First-principles data

hydrogen interstitial (H_i) in amorphous In-W oxide with In:W = 14:1, number of atoms: 156, sample index: 3; r2SCAN meta-GGA (remark: a learned potential made the glass; not checked against measurements); mean O-site energy relative to the most stable form identified, over all O sites, +1 charge state 0.84 eV; SD of the energy over all O sites, q = +1 0.37 eV
hydrogen interstitial (H_i) in a-In-Sn-Zn-O with In:Sn:Zn = 4:1:1, number of atoms: 150, sample index: 6; r2SCAN meta-GGA (remark: a learned potential made the glass; not checked against measurements); mean O-site energy relative to the most stable form identified, over all O sites, +1 charge state 0.93 eV; SD of the energy over all O sites, q = +1 0.41 eV